DFT results

compound & system & method & remark & log10 k at 100 °C (high-pressure limit, k in cm³ molecule⁻¹ s⁻¹) & log10 k at 200 °C (high-pressure limit, k in cm³ molecule⁻¹ s⁻¹) & log10 k at 300 °C (high-pressure limit, k in cm³ molecule⁻¹ s⁻¹) & log10 k at 400 °C (high-pressure limit, k in cm³ molecule⁻¹ s⁻¹) \\
\hline
the gas-phase protolysis TiCl4 + CH3OH → Ti(CH3O)Cl3 + HCl & - & transition-state theory with Eckart tunneling on CCSD(T)//ωB97X-D3(BJ) & the same calculation in ωB97M-V missed its lab check on rates; its basis overbinds saddles with such heavy atoms, so the barrier is probably too low & -16.6 & -16.0 & -15.5 & -15.1 \\
gas-phase addition pathway from MoO2Br2 + H2 to MoH(O)(OH)Br2 & - & transition-state theory with Eckart tunneling on r²SCAN-D4//ωB97X-D3(BJ) & not checked against measurements; may be far slower at low pressure & -34.4 & -29.9 & -26.8 & -24.6 \\
the gas-phase reaction WCl5 + cyclo[OSiH2OSiH2OSiH2] → W(OSiH2OSiH2OSiH2Cl)Cl4 & second reactant: a molecular model of a siloxane ring of three Si; surface modeled: silica & transition-state theory with Eckart tunneling on r²SCAN-D4//ωB97X-D3(BJ) & not checked against measurements; strong spin-orbit coupling is left out & -21.4 & -20.1 & -19.1 & -18.4 \\
gas-phase reaction MoO2Br2 + SiH3NHSiH3 → MoO(N(SiH3)2)(OH)Br2 & second reactant: a molecular model of an imide bridge; surface modeled: silicon nitride & transition-state theory with Eckart tunneling on ωB97M-V//ωB97X-D3(BJ) & not checked against measurements & -30.3 & -27.4 & -25.4 & -23.9 \\
gas-phase abstraction Ru(PhEt)(chd) + CH3 → Ru(cyclo[C(CHCH3)CHCHCHCHCH])(chd) + CH4 & PhEt: ethylbenzene, chd: 1,3-cyclohexadiene & transition-state theory with Eckart tunneling on ωB97M-V//ωB97X-D3(BJ) & not checked against measurements & -18.4 & -17.5 & -16.8 & -16.2 \\
gas-phase silylation RhCp(CO)2 + SiH4 → Rh(SiH3)(CO)2 + CpH & - & transition-state theory with Eckart tunneling on PW6B95-D3(BJ)//ωB97X-D3(BJ) & not checked against measurements; a lower saddle may exist & -32.6 & -28.5 & -25.9 & -24.0 \\
gas-phase addition pathway from OsO4 + H2 to OsH(O)3(OH) & - & transition-state theory with Eckart tunneling on ωB97M-V//ωB97X-D3(BJ) & not checked against measurements; may be far slower at low pressure & -41.3 & -35.9 & -31.8 & -28.8 \\
gas-phase abstraction pathway from MoCl4 + H to MoCl3 + HCl & - & transition-state theory with Eckart tunneling on PBE0-D3(BJ)//ωB97X-D3(BJ) & not checked against measurements; overstated, as the saddle lies below the reactants & -9.5 & -9.7 & -9.8 & -9.9 \\